Calculated properties

## Ni3RhSe8 in P-3m1, No. 164
r2SCAN+rVV10 results
layer strain when freed: -3.1 %
layer spacing in the crystal: 4.98 Å
shortest contact between layers: 3.27 Å

## ordered ZrSe0.5S1.5 in Pmn2_1, No. 31
r2SCAN+rVV10 results
layer strain when freed: 0.0 %
layer spacing in the crystal: 6.04 Å
shortest contact between layers: 3.68 Å

## Zr5P2Te4 in R-3m, No. 166
r2SCAN+rVV10 results
layer strain when freed: 0.0 %
layer spacing in the crystal: 20.53 Å
shortest contact between layers: 3.97 Å

## Cd(OH)Br in P6_3mc, No. 186
r2SCAN+rVV10 results
layer strain when freed: -0.8 %
layer spacing in the crystal: 5.25 Å
shortest contact between layers: 2.75 Å